Relaxed structures from a DFT study of N on As's site next to Sn on Ga's site in GaAs (F-43m)

They can include metastable forms and reference structures, such as a clean host or a free molecule. Learned potentials proposed many of the starting structures, and made any amorphous part.

A periodic cell (As127Ga127NSn, charge +1), relaxed in DD-r2SCAN (8.6% exact exchange):
256
Lattice="-11.3152 11.3152 11.3152 11.3152 -11.3152 11.3152 11.3152 11.3152 -11.3152" pbc="T T T"
As 9.897 9.898 -7.07
Ga 8.483 8.484 -5.65
Ga 14.14 8.483 -5.654
Ga 8.483 14.141 -5.654
Ga 11.307 11.308 -5.647
As 9.9 7.069 -4.241
As 15.56 7.067 -4.244
As 7.068 9.901 -4.241
As 12.729 9.898 -4.239
As 9.898 12.729 -4.239
As 7.066 15.561 -4.244
Ga 14.159 5.638 -2.829
Ga 8.484 5.655 -2.827
Ga 5.654 8.484 -2.827
Ga 11.317 8.479 -2.824
Ga 8.478 11.317 -2.824
Ga 5.637 14.16 -2.829
As 12.728 1.413 -1.414
As 4.226 4.227 -1.42
As 9.9 4.242 -1.414
As 15.587 4.211 -1.418
As 7.064 7.065 -1.414
As 12.739 7.06 -1.416
As 4.242 9.901 -1.414
As 9.9 9.901 -1.414
As 1.413 12.728 -1.414
As 7.059 12.74 -1.416
As 4.211 15.587 -1.418
Ga 11.313 0.004 0.005
Ga 16.974 0.004 0.004
Ga 2.821 2.822 0.026
Ga 8.489 2.829 0.002
Ga 14.143 2.828 -0.001
Ga 19.755 2.852 -0.027
Ga 5.649 5.649 0.003
Ga 11.316 5.657 0
Ga 16.962 5.662 -0.003
Ga 2.828 8.489 0.002
Ga 8.483 8.484 0
Ga 14.14 8.486 -0.001
Ga 0.004 11.314 0.004
Ga 5.656 11.316 0
Ga 2.827 14.144 -0.001
Ga 8.486 14.141 -0.001
Ga 0.004 16.975 0.004
Ga 5.662 16.963 -0.003
Ga 2.851 19.756 -0.027
As 12.728 -1.414 1.414
As 4.249 1.408 1.408
As 9.903 1.424 1.425
As 15.556 1.413 1.413
As 21.134 1.425 1.425
As 1.408 4.249 1.408
As 7.072 4.242 1.415
As 12.729 4.245 1.417
As 18.372 4.251 1.417
As 4.241 7.073 1.415
As 9.9 7.072 1.413
As 15.55 7.073 1.418
As 1.424 9.903 1.425
As 7.071 9.901 1.413
As -1.414 12.728 1.413
As 4.245 12.73 1.417
As 1.412 15.556 1.413
As 7.073 15.55 1.418
As 4.251 18.373 1.417
As 1.424 21.134 1.425
Ga 2.822 0.026 2.822
Ga 8.489 0.002 2.829
Ga 14.143 -0.001 2.828
Ga 0.025 2.822 2.822
Ga 5.661 2.832 2.833
Ga 11.315 2.845 2.846
Ga 16.961 2.829 2.829
Ga 2.832 5.662 2.833
Ga 8.488 5.659 2.831
Ga 14.137 5.661 2.834
Ga 0.001 8.489 2.829
Ga 5.658 8.489 2.831
Ga 11.309 8.492 2.828
Ga 2.845 11.315 2.846
Ga 8.491 11.309 2.828
Ga -0.002 14.144 2.828
Ga 5.66 14.138 2.834
Ga 2.829 16.961 2.829
Ga 19.755 -0.027 2.852
Ga -0.028 19.756 2.852
As 4.226 -1.42 4.227
As 9.9 -1.415 4.242
As 15.587 -1.418 4.212
As 1.408 1.408 4.25
As 7.072 1.415 4.242
As 12.729 1.417 4.245
As -1.421 4.227 4.227
As 4.241 4.242 4.242
As 15.552 4.246 4.246
As 1.414 7.073 4.242
As 7.069 7.07 4.241
As -1.415 9.901 4.242
As 1.416 12.73 4.245
As -1.419 15.587 4.211
As 4.245 15.552 4.246
As 18.372 1.417 4.251
As 9.903 4.271 4.271
As 12.718 7.079 4.25
As 4.271 9.903 4.271
As 9.899 9.9 4.25
As 7.079 12.719 4.25
As 1.416 18.373 4.251
Ga 14.159 -2.829 5.638
Ga 5.649 0.003 5.65
Ga 0.003 5.649 5.65
Ga -2.83 14.16 5.638
Ga 8.484 -2.827 5.655
Ga 11.316 0 5.657
Ga 16.962 -0.004 5.663
Ga 2.832 2.832 5.662
Ga 8.488 2.831 5.659
Ga 14.137 2.834 5.661
Ga 5.657 5.658 5.658
Ga 11.314 5.701 5.701
Ga 16.964 5.659 5.66
Ga -2.828 8.484 5.655
Ga 2.83 8.489 5.659
Ga 8.479 8.479 5.657
Ga 14.095 8.483 5.702
Ga -0.001 11.316 5.657
Ga 5.7 11.315 5.701
Ga 2.834 14.138 5.661
Ga 8.482 14.096 5.702
Ga -0.004 16.963 5.663
Ga 5.659 16.965 5.66
As 9.9 -4.241 7.069
As 15.56 -4.244 7.067
As 7.064 -1.414 7.065
As 12.739 -1.417 7.06
As 4.241 1.415 7.073
As 9.9 1.413 7.072
As 15.55 1.417 7.074
As 1.414 4.242 7.073
As 7.069 4.241 7.07
As 12.718 4.25 7.08
As -1.414 7.065 7.065
As 4.241 7.07 7.07
As 9.885 7.133 7.134
As 15.548 7.079 7.079
As -4.242 9.901 7.069
As 1.412 9.901 7.072
As 7.133 9.886 7.134
As 12.645 9.896 7.142
As 9.896 12.645 7.142
As -1.417 12.74 7.06
As 4.249 12.719 7.08
As 7.078 15.548 7.079
As -4.244 15.561 7.067
As 1.417 15.55 7.074
Ga 8.483 -5.651 8.484
Ga 14.14 -5.654 8.484
Ga 5.654 -2.827 8.484
Ga 11.317 -2.825 8.479
Ga 2.828 0.002 8.49
Ga 8.483 0 8.484
Ga 14.14 -0.002 8.486
Ga 0.001 2.829 8.49
Ga 5.658 2.831 8.489
Ga 11.309 2.828 8.492
Ga -2.828 5.655 8.484
Ga 2.83 5.659 8.489
Ga 8.479 5.657 8.48
Ga 14.095 5.701 8.483
Ga -5.651 8.484 8.484
Ga -0.001 8.484 8.484
Ga 5.657 8.479 8.479
Ga -2.825 11.317 8.479
Ga 2.827 11.309 8.492
Ga -5.654 14.141 8.484
Ga -0.002 14.141 8.486
Ga 5.701 14.096 8.483
Ga 11.09 8.667 8.667
Ga 8.666 11.091 8.667
As 9.897 -7.071 9.898
As 7.068 -4.241 9.901
As 12.729 -4.239 9.898
As 4.241 -1.415 9.901
As 9.9 -1.414 9.901
As 1.424 1.424 9.903
As 7.071 1.413 9.901
As -1.415 4.242 9.901
As 4.271 4.271 9.903
As 9.899 4.25 9.9
As -4.242 7.068 9.901
As 1.413 7.072 9.901
As 7.133 7.133 9.886
As 12.645 7.141 9.897
As -7.071 9.898 9.898
As -1.415 9.901 9.901
As 4.249 9.9 9.9
N 9.858 9.859 9.859
As 7.141 12.645 9.897
As -4.24 12.729 9.898
Ga 8.666 8.667 11.091
Sn 11.13 11.13 11.131
Ga 11.307 -5.647 11.308
Ga 8.478 -2.825 11.318
Ga 0.004 0.004 11.314
Ga 5.656 0 11.316
Ga 2.845 2.845 11.316
Ga 8.491 2.828 11.31
Ga -0.001 5.657 11.316
Ga 5.7 5.701 11.315
Ga -2.825 8.479 11.317
Ga 2.827 8.492 11.31
Ga -5.648 11.308 11.308
As 9.896 7.141 12.645
As 7.141 9.896 12.645
As 9.898 -4.239 12.73
As 1.413 -1.414 12.729
As 7.059 -1.417 12.74
As -1.414 1.413 12.728
As 4.245 1.417 12.73
As 1.416 4.245 12.73
As 7.079 4.25 12.719
As -1.417 7.06 12.74
As 4.249 7.079 12.719
As -4.24 9.898 12.73
Ga 8.483 -5.654 14.141
Ga 2.828 -0.001 14.144
Ga 8.486 -0.002 14.141
Ga -0.002 2.828 14.144
Ga 5.66 2.834 14.138
Ga 2.834 5.661 14.138
Ga 8.482 5.701 14.096
Ga -5.654 8.483 14.141
Ga -0.002 8.486 14.141
Ga 5.701 8.483 14.096
Ga 5.637 -2.829 14.16
Ga -2.83 5.638 14.16
As 7.078 7.079 15.549
As 7.066 -4.244 15.561
As 4.211 -1.418 15.587
As 1.412 1.413 15.557
As 7.073 1.417 15.551
As -1.419 4.211 15.587
As 4.245 4.246 15.553
As -4.244 7.067 15.561
As 1.417 7.073 15.551
Ga 0.004 0.004 16.975
Ga 5.662 -0.004 16.963
Ga 2.829 2.829 16.962
Ga -0.004 5.662 16.963
Ga 5.659 5.659 16.965
As 4.25 1.417 18.373
As 1.416 4.251 18.373
Ga 2.851 -0.027 19.756
Ga -0.028 2.852 19.756
As 1.424 1.425 21.135

A periodic cell (As127Ga127NSn, net moment 1 μB), relaxed in DD-r2SCAN (8.6% exact exchange):
256
Lattice="-11.3152 11.3152 11.3152 11.3152 -11.3152 11.3152 11.3152 11.3152 -11.3152" pbc="T T T"
As 12.764 9.857 -9.857
As 9.856 12.765 -9.857
Ga 11.294 8.47 -8.47
Ga 8.47 11.295 -8.47
As 7.075 7.076 -7.075
As 12.733 7.066 -7.066
As 9.9 9.9 -7.061
As 7.065 12.734 -7.066
Ga 5.662 5.663 -5.662
Ga 11.317 5.652 -5.652
Ga 8.484 8.484 -5.65
Ga 5.651 11.318 -5.652
As 7.087 4.254 -4.254
As 4.253 7.088 -4.254
As 12.732 4.239 -4.239
As 9.904 7.073 -4.241
As 7.072 9.905 -4.241
As 4.238 12.732 -4.239
Ga 5.671 2.848 -2.848
Ga 11.316 2.825 -2.825
Ga 16.976 2.825 -2.825
Ga 2.847 5.671 -2.848
Ga 8.491 5.661 -2.826
Ga 14.146 5.658 -2.828
Ga 5.66 8.491 -2.826
Ga 11.317 8.488 -2.828
Ga 2.825 11.316 -2.825
Ga 8.487 11.318 -2.828
Ga 5.657 14.147 -2.828
Ga 2.824 16.977 -2.825
N 1.615 1.616 -1.615
As 7.062 1.417 -1.417
As 12.732 1.411 -1.411
As 18.396 1.414 -1.414
As 4.225 4.225 -1.442
As 9.902 4.242 -1.412
As 15.561 4.245 -1.413
As 1.417 7.063 -1.417
As 7.06 7.06 -1.413
As 12.731 7.073 -1.414
As 4.242 9.903 -1.412
As 9.896 9.897 -1.414
As 1.411 12.732 -1.411
As 7.072 12.732 -1.413
As 4.244 15.561 -1.413
As 1.413 18.397 -1.414
Ga 2.684 2.684 -0.293
Sn 0.216 0.216 -0.216
Ga 5.643 -0.001 0.002
Ga 11.315 -0.003 0.003
Ga 16.971 0.006 -0.006
Ga 8.483 2.824 -0.005
Ga 14.143 2.837 0.004
Ga -0.002 5.643 0.002
Ga 5.635 5.636 -0.005
Ga 11.316 5.659 0.002
Ga 2.823 8.483 -0.005
Ga 8.479 8.479 0.001
Ga -0.003 11.315 0.003
Ga 5.658 11.316 0.002
Ga 11.312 11.312 0
Ga 2.836 14.143 0.004
Ga 0.005 16.971 -0.005
As 4.155 1.424 1.314
As 1.424 4.156 1.314
As 7.068 -1.411 1.411
As 12.729 -1.419 1.419
As 18.376 -1.415 1.415
As 9.9 1.414 1.413
As 15.558 1.418 1.414
As 7.061 4.235 1.405
As 12.732 4.256 1.426
As -1.411 7.069 1.411
As 4.235 7.062 1.405
As 9.899 7.071 1.417
As 1.413 9.9 1.413
As 7.07 9.899 1.417
As -1.419 12.729 1.419
As 4.256 12.733 1.426
As 1.418 15.558 1.414
As -1.416 18.376 1.415
Ga 5.664 -2.829 2.829
Ga 11.314 -2.836 2.836
Ga 16.965 -2.831 2.831
Ga 2.85 0.006 2.827
Ga 8.481 0 2.827
Ga 14.142 0.003 2.827
Ga 5.599 2.82 2.769
Ga 11.314 2.83 2.825
Ga 16.972 2.835 2.828
Ga 0.005 2.85 2.827
Ga 2.82 5.599 2.769
Ga -2.83 5.665 2.829
Ga 8.478 5.652 2.823
Ga 14.142 5.681 2.849
Ga 0 8.482 2.827
Ga 5.651 8.479 2.823
Ga 11.315 8.488 2.834
Ga -2.836 11.314 2.836
Ga 2.829 11.315 2.825
Ga 8.488 11.316 2.834
Ga 0.002 14.143 2.827
Ga 5.681 14.142 2.849
Ga -2.831 16.966 2.831
Ga 2.834 16.973 2.828
As 7.077 -4.246 4.246
As 4.253 -1.413 4.245
As 9.898 -1.416 4.244
As 15.556 -1.41 4.243
As 1.413 1.414 4.234
As 7.038 1.418 4.208
As 12.728 1.417 4.243
As 4.232 4.233 4.228
As 9.897 4.242 4.236
As -1.413 4.253 4.245
As 15.558 4.251 4.247
As 1.418 7.038 4.208
As -4.246 7.078 4.246
As 7.069 7.069 4.238
As -1.416 9.898 4.244
As 4.242 9.898 4.236
As 9.904 9.905 4.247
As 1.416 12.729 4.243
As -1.411 15.556 4.243
As 4.251 15.558 4.247
As 12.728 -4.255 4.255
As 12.733 7.108 4.277
As -4.256 12.728 4.255
As 7.107 12.734 4.277
Ga 8.466 2.827 5.634
Ga 5.651 5.652 5.644
Ga 2.827 8.467 5.634
Ga 5.67 -5.663 5.664
Ga 11.32 -5.679 5.68
Ga 2.834 -2.828 5.658
Ga 8.492 -2.837 5.664
Ga 14.141 -2.824 5.655
Ga 0.005 0.006 5.66
Ga 5.664 -0.001 5.658
Ga 11.312 0.001 5.656
Ga -2.829 2.835 5.658
Ga 2.824 2.825 5.654
Ga 14.143 2.832 5.658
Ga -5.664 5.671 5.664
Ga -0.001 5.665 5.658
Ga 11.314 5.658 5.651
Ga -2.837 8.493 5.664
Ga 8.486 8.486 5.651
Ga -5.68 11.321 5.68
Ga 0 11.313 5.656
Ga 5.657 11.315 5.651
Ga 11.313 11.314 5.672
Ga -2.824 14.141 5.655
Ga 2.831 14.144 5.658
As 7.087 -7.082 7.082
As 12.757 -7.09 7.09
As 9.91 -4.253 7.08
As 4.251 -4.247 7.073
As 1.418 -1.414 7.072
As 7.078 -1.417 7.073
As 12.727 -1.412 7.073
As -1.415 1.418 7.072
As 4.244 1.413 7.069
As 9.889 1.418 7.059
As 1.413 4.245 7.069
As 7.068 4.243 7.064
As 12.728 4.246 7.071
As -4.248 4.251 7.073
As -7.083 7.088 7.082
As -1.418 7.079 7.073
As 4.242 7.068 7.064
As 9.902 7.07 7.062
As -4.254 9.91 7.08
As 1.417 9.889 7.059
As 7.069 9.902 7.062
As -1.413 12.727 7.073
As 4.246 12.728 7.071
As -7.09 12.758 7.09
Ga 8.546 -5.716 8.495
Ga 5.68 -2.849 8.488
Ga 11.32 -2.832 8.492
Ga 2.836 -0.004 8.487
Ga 8.489 0 8.486
Ga -0.004 2.837 8.487
Ga 5.657 2.828 8.484
Ga 11.311 2.828 8.479
Ga -2.849 5.681 8.488
Ga 2.828 5.658 8.484
Ga 8.487 5.658 8.481
Ga -5.717 8.547 8.495
Ga -0.001 8.49 8.486
Ga 5.657 8.487 8.481
Ga 11.32 8.488 8.465
Ga -2.833 11.321 8.492
Ga 2.828 11.311 8.479
Ga 8.488 11.321 8.465
Ga 11.608 -8.631 8.631
Ga -8.631 11.609 8.631
As 10 -7.159 9.891
As 7.107 -4.277 9.897
As 4.256 -1.426 9.898
As 9.902 -1.415 9.902
As 1.411 1.411 9.898
As 7.072 1.414 9.899
As 4.238 4.239 9.898
As 9.901 4.243 9.897
As -1.426 4.256 9.898
As -4.277 7.108 9.897
As 1.413 7.073 9.899
As 7.065 7.066 9.897
As -1.416 9.902 9.902
As 4.243 9.901 9.897
As 9.856 9.857 9.866
As -7.16 10.001 9.891
Ga 8.488 -8.465 11.31
Ga 5.657 -5.651 11.316
Ga 2.829 -2.825 11.316
Ga 8.488 -2.833 11.315
Ga 5.658 -0.002 11.315
Ga -2.826 2.83 11.316
Ga 2.825 2.825 11.314
Ga 8.487 2.828 11.313
Ga -5.651 5.658 11.316
Ga -0.003 5.659 11.314
Ga 5.651 5.652 11.313
Ga -8.466 8.488 11.31
Ga -2.834 8.488 11.315
Ga 2.827 8.488 11.313
Ga 8.47 8.47 11.336
As 7.069 -7.062 12.728
As 4.242 -4.236 12.733
As 1.413 -1.413 12.731
As 7.07 -1.417 12.731
As -1.414 1.414 12.731
As 4.242 1.412 12.728
As -4.237 4.242 12.733
As 1.411 4.242 12.728
As 7.072 4.241 12.726
As -7.063 7.07 12.728
As -1.417 7.071 12.731
As 4.241 7.073 12.726
Ga 2.823 0.006 14.147
Ga 0.005 2.824 14.147
Ga 5.66 2.826 14.139
Ga 2.825 5.661 14.139
Ga 5.651 -2.822 14.152
Ga -2.823 5.652 14.152
As 4.253 4.254 15.543
As 4.235 -1.405 15.569
As 1.417 1.417 15.568
As -1.405 4.235 15.569
Ga 2.82 -2.768 17.031
Ga -2.769 2.82 17.031
Ga 2.847 2.848 16.959
As 1.424 -1.314 18.475
As -1.315 1.424 18.475

A periodic cell (As127Ga127NSn, charge -1), relaxed in DD-r2SCAN (8.6% exact exchange):
256
Lattice="-11.3152 11.3152 11.3152 11.3152 -11.3152 11.3152 11.3152 11.3152 -11.3152" pbc="T T T"
As 12.709 9.821 -9.821
As 9.82 12.71 -9.821
Ga 11.295 8.439 -8.439
Ga 8.438 11.296 -8.438
As 7.077 7.077 -7.077
As 9.891 9.891 -7.053
As 12.734 7.041 -7.04
As 7.04 12.735 -7.04
Ga 5.667 5.667 -5.667
Ga 11.322 5.636 -5.636
Ga 8.484 8.484 -5.644
Ga 5.636 11.322 -5.636
As 7.101 4.262 -4.261
As 4.261 7.102 -4.261
As 12.736 4.227 -4.227
As 9.91 7.072 -4.238
As 7.071 9.91 -4.238
As 4.227 12.736 -4.227
Ga 5.678 2.861 -2.861
Ga 2.861 5.678 -2.861
Ga 11.316 2.819 -2.819
Ga 16.987 2.818 -2.818
Ga 8.498 5.665 -2.825
Ga 14.151 5.655 -2.825
Ga 5.664 8.499 -2.825
Ga 11.322 8.49 -2.829
Ga 2.819 11.316 -2.819
Ga 8.489 11.323 -2.829
Ga 5.655 14.151 -2.825
Ga 2.818 16.988 -2.818
N 1.884 1.884 -1.884
As 4.28 4.281 -1.451
As 7.057 1.42 -1.42
As 12.735 1.41 -1.409
As 18.406 1.409 -1.409
As 9.903 4.241 -1.409
As 15.566 4.242 -1.412
As 1.42 7.058 -1.42
As 7.083 7.084 -1.415
As 12.733 7.072 -1.413
As 4.24 9.903 -1.409
As 9.905 9.905 -1.416
As 1.409 12.735 -1.409
As 7.072 12.734 -1.413
As 4.242 15.567 -1.412
As 1.409 18.407 -1.409
Ga 2.722 2.723 -0.383
Sn 0.208 0.209 -0.209
Ga 5.629 0.001 -0.001
Ga 11.313 0.001 0
Ga 16.978 0.003 -0.003
Ga 8.477 2.824 -0.006
Ga 14.146 2.838 0.006
Ga 0 5.63 -0.001
Ga 5.666 5.667 -0.011
Ga 11.316 5.66 0.004
Ga 2.823 8.477 -0.006
Ga 8.493 8.493 0.002
Ga 0 11.313 0
Ga 5.659 11.316 0.004
Ga 2.837 14.147 0.006
Ga 0.003 16.979 -0.003
As 4.129 1.427 1.292
As 1.426 4.13 1.292
As 7.064 -1.408 1.408
As 12.731 -1.41 1.41
As 18.368 -1.424 1.424
As 9.897 1.415 1.413
As 15.562 1.42 1.414
As 7.059 4.237 1.406
As 12.734 4.258 1.428
As -1.408 7.064 1.408
As 4.236 7.059 1.406
As 9.9 7.072 1.419
As 1.414 9.898 1.413
As 7.072 9.901 1.42
As -1.411 12.731 1.41
As 4.258 12.734 1.428
As 1.42 15.562 1.414
As -1.424 18.368 1.424
Ga 5.579 2.809 2.75
Ga 2.808 5.58 2.75
Ga 5.66 -2.828 2.829
Ga 11.313 -2.822 2.822
Ga 16.959 -2.831 2.831
Ga 2.821 -0.016 2.802
Ga 8.476 0 2.826
Ga 14.144 0.008 2.826
Ga -0.016 2.822 2.802
Ga 11.313 2.831 2.825
Ga 16.975 2.838 2.831
Ga 8.476 5.649 2.823
Ga -2.829 5.661 2.829
Ga 0 8.477 2.826
Ga 5.648 8.477 2.823
Ga 11.315 8.49 2.839
Ga -2.822 11.313 2.822
Ga 2.831 11.313 2.825
Ga 8.489 11.315 2.839
Ga 0.007 14.144 2.826
Ga -2.832 16.96 2.831
Ga 2.837 16.975 2.831
Ga 14.14 5.687 2.854
Ga 5.686 14.141 2.854
As 7.077 -4.245 4.246
As 12.73 -4.232 4.232
As 4.246 -1.409 4.237
As 9.895 -1.415 4.243
As 15.553 -1.405 4.243
As 1.409 1.409 4.224
As 7.03 1.421 4.2
As 12.728 1.419 4.243
As -1.41 4.247 4.237
As 4.228 4.229 4.22
As 9.899 4.245 4.239
As 15.557 4.255 4.249
As 1.42 7.031 4.2
As -4.246 7.077 4.246
As 7.069 7.07 4.238
As -1.415 9.896 4.243
As 4.244 9.899 4.239
As -4.232 12.731 4.232
As 1.418 12.728 4.243
As -1.406 15.554 4.243
As 4.255 15.557 4.249
As 12.735 7.116 4.284
As 9.907 9.907 4.251
As 7.115 12.736 4.284
Ga 11.326 -5.648 5.649
Ga 2.818 2.818 5.643
Ga 8.461 2.826 5.629
Ga 5.647 5.648 5.637
Ga 2.825 8.461 5.629
Ga -5.649 11.327 5.649
Ga 5.678 -5.668 5.668
Ga 2.837 -2.831 5.655
Ga 8.492 -2.838 5.666
Ga 14.14 -2.817 5.65
Ga 0.003 0.003 5.652
Ga 5.659 -0.003 5.65
Ga 11.311 0.001 5.656
Ga -2.831 2.838 5.655
Ga 14.14 2.836 5.66
Ga -5.668 5.678 5.668
Ga -0.004 5.66 5.65
Ga 11.311 5.665 5.656
Ga -2.839 8.492 5.666
Ga 8.486 8.487 5.654
Ga 0.001 11.312 5.656
Ga 5.665 11.312 5.656
Ga -2.817 14.141 5.65
Ga 2.836 14.141 5.66
As 12.766 -7.035 7.035
As -7.035 12.767 7.035
As 7.095 -7.087 7.087
As 9.909 -4.256 7.079
As 4.255 -4.249 7.074
As 1.42 -1.414 7.069
As 7.076 -1.416 7.071
As 12.724 -1.412 7.074
As -1.415 1.42 7.069
As 4.242 1.412 7.064
As 9.886 1.419 7.057
As 1.412 4.243 7.064
As 7.066 4.242 7.06
As -4.25 4.255 7.074
As 12.727 4.252 7.073
As -7.087 7.095 7.087
As -1.417 7.077 7.071
As 4.241 7.066 7.06
As 9.905 7.078 7.069
As -4.256 9.91 7.079
As 1.418 9.887 7.057
As 7.078 9.906 7.069
As -1.413 12.725 7.074
As 4.251 12.727 7.073
Ga 8.565 -5.735 8.507
Ga 5.686 -2.854 8.49
Ga 11.321 -2.838 8.492
Ga 2.837 -0.006 8.484
Ga 8.489 -0.002 8.484
Ga -0.006 2.838 8.484
Ga 5.655 2.826 8.479
Ga 11.309 2.831 8.478
Ga -2.855 5.687 8.49
Ga 2.825 5.655 8.479
Ga 8.484 5.66 8.477
Ga -0.003 8.49 8.484
Ga 5.66 8.485 8.477
Ga 11.299 8.514 8.493
Ga -5.736 8.566 8.507
Ga -2.839 11.322 8.492
Ga 2.831 11.309 8.478
Ga 8.513 11.3 8.493
Ga 11.697 -8.593 8.593
Ga -8.593 11.698 8.593
As 10.023 -7.185 9.889
As 7.115 -4.284 9.895
As 4.258 -1.428 9.896
As 9.902 -1.417 9.9
As 1.409 1.41 9.895
As 7.072 1.413 9.897
As 4.227 4.227 9.895
As 9.901 4.247 9.895
As -1.429 4.258 9.896
As 7.04 7.041 9.896
As -4.285 7.116 9.895
As 1.412 7.072 9.897
As 9.821 9.821 9.921
As -1.418 9.903 9.901
As 4.246 9.901 9.895
As -7.186 10.023 9.889
Ga 8.513 -8.493 11.331
Ga 5.665 -5.655 11.319
Ga 2.831 -2.825 11.318
Ga 8.489 -2.838 11.315
Ga 0 0.001 11.317
Ga 5.659 -0.004 11.314
Ga -2.826 2.831 11.317
Ga 2.819 2.819 11.314
Ga 8.489 2.829 11.308
Ga 5.636 5.636 11.308
Ga -5.656 5.665 11.319
Ga -0.004 5.66 11.314
Ga 8.438 8.439 11.335
Ga -8.494 8.514 11.331
Ga -2.839 8.49 11.315
Ga 2.829 8.49 11.308
As 7.078 -7.068 12.725
As 4.244 -4.238 12.732
As 1.414 -1.413 12.733
As 7.072 -1.419 12.73
As -1.413 1.415 12.733
As 4.24 1.409 12.728
As -4.239 4.245 12.731
As 1.409 4.241 12.728
As 7.071 4.238 12.72
As -7.069 7.078 12.725
As -1.42 7.072 12.73
As 4.238 7.072 12.72
Ga 5.664 2.826 14.132
Ga 2.825 5.665 14.132
Ga 5.648 -2.823 14.154
Ga 2.823 0.006 14.153
Ga 0.006 2.824 14.153
Ga -2.823 5.649 14.154
As 4.261 4.262 15.529
As 4.236 -1.406 15.571
As 1.42 1.42 15.573
As -1.406 4.237 15.571
Ga 0 0.001 17.001
Ga 2.861 2.861 16.953
Ga 2.808 -2.75 17.051
Ga -2.75 2.809 17.051
As 1.426 -1.292 18.501
As -1.292 1.427 18.501
